Relaxed structures from a DFT study of interstitial H near the interface of Al2O3 on Ge(001)

They can include metastable forms and reference structures, such as a clean host or a free molecule. Learned potentials proposed many of the starting structures, and made any amorphous part.

A periodic cell (Al52Ge96H5O90, net moment 1 μB), relaxed in r2SCAN:
243
Lattice="11.3521 0 0 0 11.3521 0 0.9681 0.4424 29.8057" pbc="T T T"
O 8.575 8.74 0.111
Ge 2.218 2.179 0.406
Ge 4.443 4.282 0.415
Ge 5.015 10.433 0.471
Ge 7.446 1.388 0.709
Ge 10.618 4.811 0.742
Ge 1.082 6.5 0.794
Ge 7.514 7.418 0.826
Ge 9.931 9.716 0.894
H 1.967 0.458 1.528
Ge 5.899 2.872 1.894
Ge 3.095 5.712 1.947
Ge 0.329 2.994 1.962
Ge 5.889 8.72 2.039
Ge 8.835 5.755 2.093
Ge 0.225 8.386 2.101
Ge 3.285 11.201 2.103
Ge 8.776 0.036 2.199
Ge 4.53 1.494 3.447
Ge 10.32 1.478 3.4
Ge 7.317 4.298 3.362
Ge 4.495 7.172 3.375
Ge 1.771 4.289 3.482
Ge 1.742 9.81 3.462
Ge 10.15 7.147 3.626
Ge 7.355 9.973 3.575
Ge 8.805 2.892 4.791
Ge 5.953 5.756 4.801
Ge 0.368 11.385 4.821
Ge 5.94 0.086 4.899
Ge 3.139 2.88 4.907
Ge 0.298 5.692 4.893
Ge 3.115 8.47 4.932
Ge 8.765 8.584 4.996
Ge 1.728 1.453 6.307
Ge 7.401 1.491 6.279
Ge 4.56 4.338 6.269
Ge 10.205 4.289 6.266
Ge 1.684 7.097 6.349
Ge 7.339 7.132 6.323
Ge 4.527 9.984 6.278
Ge 10.248 10.026 6.291
Ge 0.27 2.884 7.689
Ge 5.978 2.922 7.688
Ge 3.134 5.705 7.728
Ge 8.805 5.721 7.692
Ge 0.277 8.576 7.712
Ge 5.942 8.591 7.709
Ge 3.142 11.394 7.716
Ge 8.822 11.435 7.707
Ge 4.563 1.486 9.119
Ge 10.222 1.5 9.135
Ge 1.695 4.299 9.131
Ge 7.401 4.32 9.113
Ge 4.526 7.176 9.112
Ge 10.201 7.155 9.135
Ge 1.698 10.001 9.106
Ge 7.383 10.007 9.119
Ge 3.09 2.859 10.54
Ge 8.799 2.911 10.546
Ge 5.986 5.772 10.477
Ge 3.096 8.587 10.51
Ge 11.665 11.439 10.513
Ge 11.648 5.751 10.555
Ge 8.782 8.587 10.55
Ge 6.006 11.458 10.557
Ge 4.553 4.344 11.826
Ge 4.503 10.03 11.882
Ge 10.221 10.063 11.896
Ge 1.679 1.463 12.025
Ge 7.43 1.517 12.027
Ge 10.244 4.296 11.96
Ge 1.692 7.223 11.98
Ge 7.341 7.164 11.969
Ge 5.928 3.003 13.315
Ge 3.173 5.738 13.257
Ge 8.826 5.739 13.329
Ge 5.865 8.631 13.311
Ge 11.621 8.725 13.359
Ge 3.138 11.385 13.408
Ge 8.947 11.473 13.422
Ge 11.55 2.825 13.465
Ge 1.795 4.284 14.64
Ge 7.344 10.063 14.61
Ge 4.643 1.46 14.736
Ge 10.186 7.27 14.688
Ge 7.436 4.303 14.775
Ge 4.461 7.179 14.754
Ge 1.626 10.128 14.924
Ge 10.113 1.601 15.149
Ge 11.759 5.852 15.837
Ge 6.449 0.474 15.989
Ge 6.253 6.046 15.987
Ge 8.557 8.555 16.026
Ge 3.103 2.774 16.102
Ge 2.767 8.343 16.149
Ge 7.922 2.466 16.365
Ge 0.558 0.435 16.563
O 7.462 7.223 16.674
O 1.48 7.048 16.822
H 11.04 5.159 17.006
O 1.761 1.902 17.089
O 6.363 3.149 17.366
O 9.104 9.489 17.369
H 5.945 11.507 17.383
O 3.58 9.119 17.453
O 3.568 3.552 17.639
O 5.757 5.855 17.714
O 8.696 2.34 18.045
O 11.692 11.008 18.084
O 6.472 9.157 18.177
Al 5.232 4.231 18.388
Al 6.59 7.352 18.537
Al 1.833 3.156 18.564
Al 0.983 6.771 18.585
Al 4.779 9.186 18.674
O 1.675 5.101 18.807
Al 7.039 2.434 18.968
O 11.403 3.072 18.97
Al 8.338 9.379 18.974
O 5.759 1.307 19.212
O 1.263 8.341 19.182
O 10.742 6.223 19.324
O 8.129 7.584 19.383
Al 11.686 9.791 19.381
Al 9.858 2.237 19.523
O 5.053 7.694 19.57
O 6.6 3.975 19.721
O 4.355 4.794 19.817
O 10.05 9.179 19.829
O 4.447 10.415 19.902
Al 11.195 4.594 20.024
O 7.695 10.676 20.02
O 2.483 3.027 20.216
Al 6.012 11.314 20.198
O 8.097 1.909 20.332
Al 2.7 4.943 20.327
Al 9.775 7.451 20.318
O 10.251 0.715 20.541
O 9.759 3.757 20.668
O 1.348 10.721 20.684
Al 5.615 4.453 21.125
O 2.949 6.596 21.073
Al 3.089 10.507 21.067
Al 8.527 0.336 21.33
O 1.051 4.986 21.279
Al 4.516 7.524 21.262
Al 11.609 0.467 21.638
Al 8.393 3.144 21.591
O 5.645 6.151 21.692
O 11.164 7.407 21.711
O 8.768 7.005 21.811
Al 2.716 2.417 21.864
Al 1.391 6.637 21.917
O 3.446 0.683 21.999
O 3.502 9.026 21.987
O 6.265 11.556 21.969
O 4.553 3.33 22.051
O 6.239 8.545 22.093
O 0.958 1.92 22.311
O 7.254 4.238 22.331
Al 7.064 7.009 22.273
O 8.801 1.693 22.557
O 8.49 10.364 22.657
Al 4.91 0.645 23.039
Al 10.03 7.145 23.045
Al 6.752 9.897 23.1
O 11.264 10.919 23.146
O 2.561 3.285 23.487
O 1.726 6.729 23.578
Al 3.845 9.123 23.741
Al 4.284 3.501 23.801
O 5.11 10.423 23.849
O 7.385 6.476 23.947
Al 9.746 10.284 23.945
Al 0.88 2.727 24.032
Al 7.111 4.614 24.092
O 10.37 5.827 24.214
O 9.999 8.5 24.169
O 4.835 1.872 24.291
Al 8.861 1.861 24.267
O 4.453 7.655 24.338
O 10.287 2.918 24.404
O 5.3 4.814 24.507
Al 1.041 10.953 24.549
O 7.38 2.791 24.571
O 2.587 10.068 24.633
Al 12.116 5.969 24.709
O 7.138 9.156 24.83
O 1.301 1.275 25.049
O 9.034 11.596 24.983
O 0.825 4.279 25.165
Al 9.946 4.427 25.373
Al 4.914 6.402 25.391
Al 7.654 7.505 25.365
O 11.241 10.104 25.596
O 8.167 4.748 25.659
Al 10.72 8.318 25.934
Al 5.193 1.514 26.031
O 12.005 7.041 26.111
O 6.587 0.412 26.162
Al 7.323 3.277 26.329
Al 6.422 10.011 26.269
O 3.733 0.633 26.427
O 9.052 7.692 26.409
Al 3.248 10.205 26.363
O 6.344 6.923 26.455
O 2.746 3.159 26.586
O 3.736 5.978 26.634
Al 2.136 1.496 26.736
Al 8.408 11.705 26.72
O 5.671 3.023 26.794
O 8.51 2.166 26.927
Al 0.89 3.873 26.942
O 10.432 4.062 27.043
O 2.733 8.578 26.965
O 4.878 9.641 26.958
Al 2.115 6.906 27.238
O 7.92 10.005 27.326
O 1.717 11.046 27.252
O 11.957 2.209 27.523
Al 3.432 4.453 27.489
Al 11.299 10.611 27.453
O 10.002 0.416 27.572
O 10.726 8.952 27.666
Al 10.141 2.291 27.782
O 1.747 5.158 27.793
Al 8.996 8.717 27.947
Al 6.416 6.868 28.264
Al 3.852 8.649 28.435
O 6.43 5.25 28.919
O 8.001 7.534 28.893
H 5.58 10.422 28.902
O 2.729 1.468 28.964
O 2.502 7.372 28.961
O 5.203 7.769 29.039
Al 2.175 11.154 29.023
O 3.998 4.013 29.162
H 11.005 4.953 29.18
O 11.808 10.854 29.339
O 9.574 2.561 29.45
O 3.296 9.973 29.456
O 7.244 0.701 29.753

A periodic cell (Al52Ge96H5O90, charge +1), relaxed in r2SCAN:
243
Lattice="11.3521 0 0 0 11.3521 0 0.9681 0.4424 29.8057" pbc="T T T"
O 8.528 8.749 0.093
Ge 4.423 4.225 0.486
Ge 2.112 1.979 0.587
Ge 5.176 10.593 0.613
Ge 7.534 1.448 0.716
Ge 10.628 4.873 0.741
Ge 1.101 6.548 0.795
Ge 7.496 7.432 0.848
Ge 9.878 9.695 0.901
Ge 6.013 2.952 1.935
Ge 3.111 5.756 1.946
Ge 3.405 0.357 1.983
Ge 0.335 3.05 1.956
Ge 8.888 5.848 2.116
Ge 0.257 8.47 2.095
Ge 5.938 8.781 2.098
Ge 8.818 0.08 2.218
Ge 1.775 10.127 3.261
Ge 10.321 1.571 3.421
Ge 7.372 4.421 3.395
Ge 4.484 7.255 3.371
Ge 1.801 4.334 3.483
Ge 4.705 1.629 3.562
Ge 10.219 7.225 3.649
Ge 7.417 10.027 3.617
Ge 0.392 0.151 4.812
Ge 8.829 2.986 4.811
Ge 5.965 5.861 4.81
Ge 3.107 8.69 4.798
Ge 3.197 2.973 4.935
Ge 0.352 5.755 4.9
Ge 6.028 0.141 4.963
Ge 8.831 8.649 5.025
Ge 1.769 1.537 6.311
Ge 7.456 1.581 6.316
Ge 4.592 4.442 6.293
Ge 10.246 4.37 6.28
Ge 7.373 7.209 6.332
Ge 1.724 7.253 6.274
Ge 4.546 10.061 6.273
Ge 10.297 10.118 6.296
Ge 3.168 0.113 7.719
Ge 8.872 0.163 7.725
Ge 0.306 2.96 7.696
Ge 6.004 3.002 7.702
Ge 3.156 5.844 7.695
Ge 8.831 5.788 7.701
Ge 0.308 8.654 7.707
Ge 5.961 8.66 7.706
Ge 4.586 1.556 9.123
Ge 1.726 4.403 9.107
Ge 7.434 4.384 9.126
Ge 4.557 7.25 9.122
Ge 10.227 7.227 9.132
Ge 1.73 10.063 9.11
Ge 7.407 10.081 9.111
Ge 10.267 1.571 9.151
Ge 3.109 2.939 10.524
Ge 6.006 5.828 10.481
Ge 3.119 8.647 10.518
Ge 8.798 8.648 10.546
Ge 0.342 11.493 10.518
Ge 6.027 0.166 10.557
Ge 8.824 2.966 10.556
Ge 11.665 5.814 10.553
Ge 4.576 4.396 11.829
Ge 4.527 10.084 11.885
Ge 10.24 10.116 11.894
Ge 1.702 1.524 12.018
Ge 7.451 1.564 12.03
Ge 10.267 4.35 11.964
Ge 7.361 7.217 11.97
Ge 1.71 7.274 11.982
Ge 5.94 3.039 13.316
Ge 3.184 5.777 13.258
Ge 8.837 5.78 13.333
Ge 5.878 8.671 13.313
Ge 11.629 8.764 13.357
Ge 3.151 11.431 13.402
Ge 8.961 11.513 13.426
Ge 11.562 2.863 13.465
Ge 1.81 4.312 14.638
Ge 7.364 10.09 14.609
Ge 4.656 1.49 14.734
Ge 10.198 7.306 14.691
Ge 7.452 4.328 14.777
Ge 4.472 7.212 14.757
Ge 1.641 10.155 14.917
Ge 10.124 1.631 15.155
Ge 11.766 5.874 15.828
Ge 6.454 0.491 15.985
Ge 6.255 6.057 15.983
Ge 8.558 8.571 16.033
Ge 3.104 2.787 16.1
Ge 2.765 8.356 16.152
Ge 7.918 2.48 16.37
Ge 0.559 0.434 16.562
O 7.462 7.233 16.674
O 1.488 7.054 16.827
H 11.037 5.18 16.992
O 1.759 1.904 17.08
O 6.353 3.135 17.372
O 9.093 9.496 17.387
H 5.953 11.522 17.381
O 3.559 9.127 17.468
O 3.564 3.55 17.643
O 5.761 5.844 17.711
O 8.681 2.323 18.053
O 11.695 10.99 18.078
O 6.459 9.146 18.187
Al 5.225 4.222 18.387
Al 6.584 7.339 18.533
Al 1.817 3.136 18.558
Al 0.97 6.749 18.584
Al 4.767 9.169 18.68
O 1.657 5.076 18.808
Al 7.019 2.406 18.971
O 11.386 3.046 18.97
Al 8.322 9.363 18.985
O 5.739 1.281 19.225
O 1.247 8.313 19.198
O 10.727 6.2 19.328
O 8.115 7.568 19.39
Al 11.669 9.766 19.371
Al 9.841 2.212 19.519
O 5.04 7.667 19.564
O 6.59 3.949 19.732
O 4.34 4.766 19.822
O 10.036 9.157 19.841
O 4.43 10.385 19.918
Al 11.175 4.567 20.022
O 7.669 10.646 20.044
O 2.466 2.995 20.212
Al 5.988 11.29 20.214
O 8.076 1.874 20.337
Al 2.681 4.908 20.326
Al 9.756 7.424 20.322
O 10.228 0.683 20.534
O 9.739 3.727 20.671
O 1.327 10.686 20.686
Al 5.591 4.411 21.127
O 2.926 6.557 21.078
Al 3.065 10.461 21.069
Al 4.495 7.475 21.244
O 1.03 4.948 21.284
Al 8.52 11.655 21.33
Al 11.581 0.426 21.627
Al 8.371 3.112 21.587
O 5.619 6.107 21.701
O 11.136 7.365 21.724
O 8.74 6.955 21.813
Al 2.69 2.372 21.855
Al 1.366 6.599 21.92
O 3.407 0.635 22.014
O 3.483 8.973 21.984
O 6.218 11.502 21.996
O 4.537 3.28 22.054
O 6.206 8.496 22.119
O 0.924 1.881 22.303
Al 7.038 6.961 22.281
O 7.232 4.189 22.352
O 8.779 1.66 22.562
O 8.457 10.33 22.669
Al 10 7.08 23.047
Al 4.863 0.588 23.06
Al 6.72 9.866 23.097
O 11.212 10.869 23.129
O 2.537 3.234 23.482
O 1.692 6.692 23.587
Al 3.826 9.044 23.73
Al 4.259 3.451 23.796
O 5.07 10.366 23.881
Al 0.849 2.683 24.011
O 7.356 6.421 23.957
Al 9.703 10.231 23.959
Al 7.084 4.561 24.106
O 10.349 5.762 24.228
O 9.949 8.433 24.178
O 4.791 1.821 24.312
Al 8.827 1.814 24.27
O 10.259 2.872 24.429
O 4.408 7.593 24.401
O 5.273 4.752 24.526
Al 0.999 10.882 24.506
O 7.341 2.733 24.606
O 2.546 10.003 24.599
Al 12.097 5.896 24.707
O 7.108 9.115 24.84
O 1.275 1.206 25.004
O 8.986 11.555 25.004
O 0.847 4.213 25.177
Al 9.909 4.377 25.396
Al 4.886 6.322 25.426
Al 7.615 7.46 25.363
O 11.193 10.039 25.565
O 8.133 4.693 25.687
Al 10.678 8.222 25.927
Al 5.142 1.473 26.048
O 11.972 6.936 26.141
O 6.534 11.724 26.207
Al 6.392 9.965 26.27
Al 3.206 10.128 26.304
O 3.69 0.554 26.435
Al 7.275 3.23 26.358
O 9.007 7.62 26.418
O 6.319 6.875 26.473
Al 2.09 1.429 26.646
O 2.761 3.071 26.63
O 3.764 5.87 26.729
Al 8.36 11.675 26.747
O 5.606 2.987 26.833
O 2.715 8.473 26.885
O 8.463 2.135 26.987
Al 0.908 3.814 26.956
O 10.444 4.013 27.05
O 4.837 9.579 26.959
Al 2.097 6.787 27.248
O 1.662 10.96 27.201
O 7.88 9.954 27.34
Al 11.225 10.54 27.392
O 11.954 2.13 27.488
Al 3.494 4.304 27.594
O 10.684 8.882 27.643
O 9.972 11.729 27.564
Al 10.137 2.254 27.769
O 1.785 5.053 27.867
Al 8.955 8.655 27.945
Al 6.411 6.801 28.277
Al 3.904 8.496 28.254
O 6.268 5.169 28.876
O 2.513 7.377 28.935
O 7.992 7.458 28.925
Al 2.038 11.113 28.939
O 5.233 7.77 29.039
O 2.669 1.333 29.087
H 5.634 10.449 29.1
H 11.002 5.037 29.18
O 3.305 9.937 29.302
O 11.749 10.736 29.294
O 3.978 3.762 29.372
O 9.68 2.577 29.457
H 4.124 10.429 29.491
O 7.371 0.757 29.692

A periodic cell (Al52Ge96H5O90, charge +1), relaxed in HSE06:
243
Lattice="11.3521 0 0 0 11.3521 0 0.9681 0.4424 29.8057" pbc="T T T"
O 8.544 8.748 0.095
Ge 4.415 4.234 0.492
Ge 2.108 1.986 0.597
Ge 5.164 10.591 0.639
Ge 7.524 1.453 0.71
Ge 10.636 4.882 0.757
Ge 1.106 6.563 0.797
Ge 7.507 7.445 0.839
Ge 9.883 9.703 0.891
Ge 6.009 2.959 1.937
Ge 3.398 0.362 1.996
Ge 0.346 3.063 1.976
Ge 3.112 5.766 1.954
Ge 8.888 5.859 2.12
Ge 0.261 8.484 2.097
Ge 5.951 8.784 2.11
Ge 8.824 0.092 2.209
Ge 1.778 10.134 3.268
Ge 10.326 1.577 3.425
Ge 7.372 4.427 3.396
Ge 4.491 7.261 3.377
Ge 1.808 4.348 3.496
Ge 4.706 1.638 3.568
Ge 7.428 10.039 3.62
Ge 10.222 7.236 3.651
Ge 0.395 0.157 4.819
Ge 8.832 2.993 4.812
Ge 5.969 5.866 4.815
Ge 3.112 8.697 4.802
Ge 3.203 2.983 4.944
Ge 0.355 5.766 4.905
Ge 6.033 0.15 4.966
Ge 8.837 8.66 5.029
Ge 1.772 1.545 6.316
Ge 7.461 1.589 6.321
Ge 4.599 4.45 6.302
Ge 10.249 4.378 6.282
Ge 7.378 7.217 6.335
Ge 1.729 7.262 6.28
Ge 4.552 10.068 6.276
Ge 10.303 10.125 6.304
Ge 3.174 0.121 7.723
Ge 8.876 0.17 7.731
Ge 0.31 2.968 7.699
Ge 6.009 3.007 7.709
Ge 8.836 5.796 7.704
Ge 3.16 5.851 7.701
Ge 0.313 8.661 7.715
Ge 5.965 8.668 7.711
Ge 4.591 1.562 9.13
Ge 1.73 4.41 9.112
Ge 7.439 4.391 9.131
Ge 10.232 7.233 9.137
Ge 4.561 7.257 9.128
Ge 1.737 10.07 9.114
Ge 7.412 10.086 9.118
Ge 10.27 1.579 9.156
Ge 3.112 2.945 10.53
Ge 6.011 5.836 10.486
Ge 3.123 8.652 10.526
Ge 0.349 11.501 10.521
Ge 6.032 0.172 10.564
Ge 8.828 2.973 10.562
Ge 11.669 5.82 10.56
Ge 8.802 8.652 10.553
Ge 4.58 4.402 11.833
Ge 4.533 10.089 11.891
Ge 10.248 10.122 11.895
Ge 1.706 1.53 12.024
Ge 7.457 1.569 12.038
Ge 10.273 4.354 11.971
Ge 7.366 7.22 11.978
Ge 1.713 7.279 11.991
Ge 5.944 3.046 13.321
Ge 3.187 5.779 13.264
Ge 8.843 5.783 13.34
Ge 5.881 8.672 13.32
Ge 11.634 8.774 13.365
Ge 3.156 11.437 13.405
Ge 8.972 11.518 13.428
Ge 11.563 2.864 13.471
Ge 1.809 4.315 14.644
Ge 7.372 10.096 14.606
Ge 4.656 1.501 14.737
Ge 10.198 7.316 14.697
Ge 7.455 4.332 14.784
Ge 4.477 7.212 14.762
Ge 1.655 10.157 14.924
Ge 10.131 1.629 15.162
Ge 11.775 5.891 15.834
Ge 6.463 0.502 15.977
Ge 6.26 6.061 15.997
Ge 8.554 8.576 16.041
Ge 3.101 2.789 16.109
Ge 2.776 8.357 16.161
Ge 7.924 2.488 16.374
Ge 0.572 0.434 16.562
O 7.456 7.246 16.674
O 1.506 7.061 16.825
H 11.05 5.212 17.011
O 1.76 1.905 17.08
O 6.357 3.139 17.377
O 9.09 9.493 17.392
H 5.968 11.514 17.37
O 3.579 9.12 17.471
O 3.564 3.546 17.647
O 5.777 5.843 17.72
O 8.686 2.335 18.048
O 11.702 10.98 18.068
O 6.468 9.148 18.204
Al 5.234 4.219 18.395
Al 6.592 7.344 18.541
Al 1.822 3.138 18.563
Al 0.971 6.746 18.582
Al 4.776 9.168 18.687
O 1.662 5.077 18.804
Al 7.023 2.397 18.965
O 11.391 3.05 18.971
Al 8.334 9.359 18.991
O 5.764 1.254 19.21
O 1.241 8.31 19.188
O 10.731 6.196 19.326
O 8.125 7.565 19.391
Al 11.675 9.764 19.365
Al 9.844 2.219 19.52
O 5.049 7.667 19.568
O 6.582 3.929 19.74
O 4.344 4.768 19.823
O 10.045 9.152 19.84
O 4.439 10.381 19.924
Al 11.179 4.567 20.018
O 7.687 10.64 20.052
O 2.47 2.999 20.216
Al 6.005 11.277 20.213
O 8.088 1.869 20.327
Al 2.684 4.91 20.322
Al 9.764 7.422 20.323
O 10.242 0.691 20.536
O 9.739 3.729 20.663
O 1.338 10.681 20.684
Al 5.591 4.412 21.13
O 2.925 6.558 21.075
Al 3.075 10.459 21.072
Al 4.497 7.471 21.243
O 1.035 4.946 21.275
Al 8.537 11.657 21.326
Al 11.597 0.425 21.624
Al 8.367 3.113 21.574
O 5.621 6.108 21.7
O 11.134 7.353 21.72
O 8.742 6.96 21.816
Al 2.7 2.374 21.857
Al 1.365 6.592 21.913
O 3.416 0.635 22.01
O 3.492 8.971 21.988
O 6.219 11.49 21.994
O 4.537 3.283 22.055
O 6.21 8.49 22.125
O 0.94 1.876 22.304
O 7.234 4.194 22.341
Al 7.04 6.959 22.282
O 8.78 1.666 22.55
O 8.465 10.334 22.665
Al 10.003 7.079 23.046
Al 4.868 0.58 23.056
Al 6.727 9.865 23.089
O 11.228 10.869 23.127
O 2.546 3.228 23.485
O 1.682 6.682 23.578
Al 3.838 9.041 23.734
Al 4.267 3.443 23.795
Al 9.717 10.231 23.945
O 5.079 10.363 23.88
Al 0.859 2.68 24.008
O 7.356 6.417 23.955
Al 7.085 4.559 24.096
O 10.349 5.764 24.228
O 9.96 8.436 24.17
O 4.798 1.813 24.305
Al 8.839 1.815 24.257
O 10.271 2.87 24.413
O 4.402 7.589 24.413
O 5.274 4.748 24.527
Al 1.01 10.884 24.508
O 7.35 2.732 24.576
O 2.558 10.009 24.599
Al 12.093 5.897 24.705
O 7.108 9.108 24.833
O 1.283 1.208 25.003
O 9.002 11.553 24.983
O 0.846 4.215 25.171
Al 9.913 4.368 25.382
Al 4.883 6.315 25.432
Al 7.609 7.456 25.36
O 11.204 10.037 25.559
O 8.138 4.681 25.668
Al 10.675 8.225 25.915
Al 5.154 1.464 26.04
O 11.976 6.948 26.131
O 6.545 11.715 26.184
Al 7.287 3.213 26.325
Al 6.392 9.962 26.256
Al 3.21 10.14 26.303
O 3.691 0.567 26.44
O 9.004 7.619 26.406
O 6.318 6.871 26.474
Al 2.09 1.439 26.643
O 2.752 3.084 26.653
O 3.757 5.875 26.738
Al 8.372 11.664 26.717
O 5.639 2.962 26.82
O 8.484 2.123 26.938
Al 0.897 3.817 26.948
O 2.714 8.487 26.889
O 10.44 4.011 27.037
O 4.837 9.589 26.95
Al 2.091 6.805 27.245
O 1.662 10.971 27.194
O 7.881 9.954 27.323
Al 11.226 10.539 27.382
O 11.948 2.134 27.478
Al 3.45 4.332 27.617
O 10.674 8.885 27.628
O 9.972 11.723 27.552
Al 10.133 2.249 27.752
O 1.759 5.072 27.861
Al 8.949 8.655 27.925
Al 3.903 8.506 28.248
Al 6.406 6.809 28.279
O 6.263 5.19 28.898
O 2.517 7.38 28.935
O 7.99 7.475 28.925
Al 2.034 11.121 28.93
O 5.232 7.785 29.03
O 2.645 1.341 29.111
H 5.628 10.435 29.13
H 11.011 5.026 29.199
O 3.302 9.95 29.291
O 11.751 10.728 29.282
O 9.646 2.573 29.429
O 3.964 3.776 29.385
H 4.117 10.436 29.492
O 7.347 0.762 29.727
